Computed values

Crystal	Space group	Method	Result
Au$_{2}$Pd$_{9}$Zr	P4/mmm, #123	r²SCAN	resistivity times mean free path along worst axis 14.7 ×10⁻¹⁶ Ω m²
BaRhZn$_{3}$	Imma, #74	r²SCAN	density 6.49 g/cm³
AgMg2Nb2O8	P-1	r²SCAN	hole mass (at 8° from the normal to the bc plane) 3.3 m_e; hole mass (at 5° from the normal to the ab plane) 11 m_e; hole mass (at 10° from b) 25 m_e
O$_{5}$SiZn$_{2}$	Imm2, #44	HSE	calculated band gap 4.38 eV
AlGaPdSr	R3m, #160	r²SCAN	formation energy -0.61 eV/atom
C$_{28}$H$_{20}$CoN$_{8}$O$_{12}$	C2, #5	r2SCAN+rVV10	electron mass (along c) 8.2 m_e; electron mass (along b) 26 m_e
Ac$_{2}$CrO$_{6}$	C2/c, #15	r²SCAN	hole mass (along b) 2.1 m_e; hole mass (along c) 2.6 m_e; hole mass (normal to the bc plane) 40 m_e
Ca$_{4}$GeZn$_{3}$	R$\bar{3}$m, #166	r²SCAN	formation energy -0.35 eV/atom